hybrid DFT (HSE06) gives CoMn$_3$O$_8$ (P6$_3$mc) a sizes of the largest moments within atomic spheres (Mn) of 2.62 μB and a sizes of the largest moments within atomic spheres (Co) of 0.98 μB.

DFT (r2SCAN) predicts that Sc$_2$Rh$_2$Ga (Immm) has a bulk modulus of 134 GPa.

DFT (r2SCAN) gives Ti3Ni2Ru (P4/mmm) a permittivity at 633 nm (ε1) of 5.5 and a permittivity at 633 nm (ε2) of 15.

r2SCAN+rVV10 predicts that C$_{16}$H$_{22}$Ce$_2$O$_{14}$P$_4$ (P$\bar{1}$) has a formation energy of -1.03 eV per atom.

r2SCAN+rVV10 predicts that RbHgI (P4/nmm) has a nearest neighbours (Hg–Hg) of 3.57 Å and a nearest neighbours (Rb–I) of 3.57 Å.

DFT (r2SCAN) gives Na$_2$AgZnF$_8$ (P$\bar{1}$) a distance to the next valence band of its spin of 0.00 eV.

r2SCAN+U predicts that NiPd$_2$F$_8$ (C2/m) has a distance to the next valence band of its spin of 0.00 eV.

DFT (r2SCAN) gives CoSbSe (P2$_1$3) an electron effective mass of 2.20 electron masses.

DFT (r2SCAN) gives HfPdAu (I4mm) a nearest neighbours (Hf–Pd) of 2.82 Å and a nearest neighbours (Pd–Au) of 2.83 Å.

DFT (r2SCAN) predicts that HfZrBiP (P6$_3$mc) has an electrons per atom (filled shells, Hf 5d) of 3.2, a band centre from the Fermi level (filled shells, Hf 5d) of -2.82 eV, an electrons per atom (filled shells, Zr 4d) of 3.2, a band centre from the Fermi level (filled shells, Zr 4d) of -2.58 eV, an electrons per atom (filled shells, Bi 6s) of 1.6 and a band centre from the Fermi level (filled shells, Bi 6s) of -11.19 eV.

r2SCAN shifted to the HSE06 gap predicts that Ta$_2$Si$_2$O$_8$(SO$_4$) (Cc) has a refractive index at long wavelengths of 1.71, an electronic permittivity of 2.91, a refractive index at 589 nm of 1.73, a birefringence at long wavelengths of 0.034, a birefringence at 589 nm of 0.038 and a Abbe number of 39.

r2SCAN+rVV10 predicts that IrTl₃Cl₆ (P2₁/c) has a mean Bader basin volume (Tl) of 30.2 Å³, a mean Bader basin volume (Ir) of 14.8 Å³ and a mean Bader basin volume (Cl) of 28.0 Å³.

DFT (r2SCAN) predicts that Hf2Rh5Ge (Pbam) has a states at Fermi level with spin-orbit coupling of 0.43 per eV per atom.

DFT (r2SCAN) gives Ti$_2$Pd$_3$Pt (Cmmm) a states at the Fermi level of 0.48 per eV per atom.

DFT (r2SCAN) gives Y6Ru5Zn (Cmmm) a reflectance (450 nm) of 38 %, a reflectance (550 nm) of 47 %, a reflectance (633 nm) of 55 % and a reflectance (650 nm) of 56 %.

DFT (r2SCAN) gives Y$_3$MnIn$_3$Ge$_2$ (P$\bar{6}$2m) an elastic constant (C11) of 127 GPa, an elastic constant (C12) of 46.7 GPa, an elastic constant (C13) of 50.7 GPa, an elastic constant (C33) of 135 GPa and an elastic constant (C44) of 61.0 GPa.